AM05 gives a neutral Ga vacancy (6-fold site) in β-Ga2O3 (space group C2/m) (30-atom cell) a cell spin magnetic moment of 3 Bohr magnetons and a maximum site-projected spin moment of 0.649 Bohr magnetons.
GGA-PBE gives V_{As}^0 in Tl3AsSe2S (space group Cm) (periodic cell with 28 atoms) (remark: doubtful) a cell spin magnetic moment of 0.202 Bohr magnetons and a maximum site-projected spin moment of 0.015 Bohr magnetons.
PBE+D3(BJ) gives Cs_{i}^0 in CsCl-type caesium iodide (periodic cell with 32 atoms) (remark: doubtful: the moment doesn't fit the electron count, so bands are partly filled on this k-mesh) a cell spin magnetic moment of 0.750 Bohr magnetons and a maximum site-projected spin moment of 0.198 Bohr magnetons.
GGA-PBE predicts that V_{Si}^0 (site 3 of 3) in Si5P6O25 (space group R-3) (periodic cell with 36 atoms) has a cell spin magnetic moment of 4 Bohr magnetons and a maximum site-projected spin moment of 0.541 Bohr magnetons.
vdW-DF-cx gives C_{N} (next to 3 Sn) in Sn3Ge3N8 (space group R3) (sublattice concentration 1/16) a cell spin magnetic moment of 1 Bohr magnetons and a maximum site-projected spin moment of 0.543 Bohr magnetons.
HSE06+D3(BJ) gives V_{Li}^0 in Li2ClBr (space group R-3m) (periodic cell with 28 atoms) (remark: doubtful) a cell spin magnetic moment of 0.000 Bohr magnetons and a maximum site-projected spin moment of 0.000 Bohr magnetons.
rev-vdW-DF2 gives V_{S}^0 (next to 1 Hf and 2 Ti) in Hf2TiS6 (space group C2/m) (periodic cell with 27 atoms) (remark: doubtful: the moment doesn't fit the electron count, so bands are partly filled on this k-mesh) a cell spin magnetic moment of 1.572 Bohr magnetons and a maximum site-projected spin moment of 0.487 Bohr magnetons.
r²SCAN gives Si_{Ga} (site 1 of 2) in Al3GaN4 (space group P3m1) (25% Si doping) (remark: doubtful) a cell spin magnetic moment of 0.131 Bohr magnetons and a maximum site-projected spin moment of 0.026 Bohr magnetons.
GGA-PBE predicts that Ba_{Rb} in rubidium chloride (RbCl) (space group R-3m) (+1% equibiaxial strain parallel to (111), Ba doping level 25%) (remark: doubtful) has a cell spin magnetic moment of 0.280 Bohr magnetons and a maximum site-projected spin moment of 0.036 Bohr magnetons.
GGA-PBE predicts that S_{Br} in YBi2O4Br (space group P4/mmm) (sublattice concentration 1/4) (remark: doubtful: the moment doesn't fit the electron count, so bands are partly filled on this k-mesh) has a cell spin magnetic moment of 0.843 Bohr magnetons and a maximum site-projected spin moment of 0.254 Bohr magnetons.
PBE+D3(BJ) predicts that N_{S} (site 1 of 3) in TiPb2S6 (space group P-3m1) (4.17% N doping) has a cell spin magnetic moment of 0.997 Bohr magnetons and a maximum site-projected spin moment of 0.390 Bohr magnetons.
GGA-PBE predicts that Sn_{Al} (site 2 of 3) in Al3GaO6 (space group R3) (sublattice concentration 1/12) has a cell spin magnetic moment of 0.924 Bohr magnetons and a maximum site-projected spin moment of 0.316 Bohr magnetons.
GGA-PBE gives Al_{Co} in TiNbCo4 (space group F-43m) (sublattice concentration 1/16) (remark: doubtful) a cell spin magnetic moment of 1.375 Bohr magnetons.
GGA-PBEsol predicts that Si_{B} in KBe2BO3F2 (space group R32) (sublattice concentration 1/4) has a cell spin magnetic moment of 1 Bohr magnetons and a maximum site-projected spin moment of 0.256 Bohr magnetons.
GGA-PBEsol predicts that Ni substituting for Mg in Mg2VBr6 (space group P-31m) (1 in 6) (remark: doubtful: the moment doesn't fit the electron count, so bands are partly filled on this k-mesh) has a cell spin magnetic moment of 10.12 Bohr magnetons and a maximum site-projected spin moment of 2.503 Bohr magnetons.
GGA-PBE gives a neutral As vacancy (site 4 of 5) in In4AlAs5 (space group Cm) (30-atom cell) (remark: doubtful: the moment doesn't fit the electron count, so bands are partly filled on this k-mesh) a cell spin magnetic moment of 0.554 Bohr magnetons and a maximum site-projected spin moment of 0.034 Bohr magnetons.